Calculated properties

Q: What does r2SCAN+rVV10 give for monoclinic Sr$_{3}$As$_{8}$P$_{6}$ (space group P2$_{1}$/c, No. 14)?
A: The calculated density is 4.10 g cm⁻³ and the cohesive energy (E$_{coh}$) is 3.56 eV per atom.